Sr3In4Pb [Cmcm]
functional: phonons alone in r²SCAN, at 300 K
mean free path of electrons at 300 K in r2SCAN: 12.3 nm

Lu2Ir3Si5 [Ibam, No. 72]
functional: phonons alone in r²SCAN, at 300 K
mean free path of electrons at 300 K in r2SCAN: 3.3 nm

RhPt3Sb8 [P2/m, No. 10]
functional: phonons alone in r²SCAN, at 300 K
mean free path of electrons at 300 K in r2SCAN: 19.2 nm

La5Ru2 [C2/c, No. 15]
functional: phonons alone in r²SCAN, at 300 K
mean free path of electrons at 300 K in r2SCAN: 1.1 nm

PrCoGe3 [I4mm]
functional: phonons alone in r²SCAN, at 300 K
mean free path of electrons at 300 K in r2SCAN: 7.9 nm

Mo3Al2Si4 [C2, No. 5]
functional: phonons alone in r²SCAN, at 300 K
mean free path of electrons at 300 K in r2SCAN: 4.9 nm

LaAu2Al3 [C2/m, No. 12]
functional: phonons alone in r²SCAN, at 300 K
mean free path of electrons at 300 K in r2SCAN: 8.0 nm

HfTiN [Cmmm, No. 65]
functional: phonons alone in r²SCAN, at 300 K
mean free path of electrons at 300 K in r2SCAN: 5.1 nm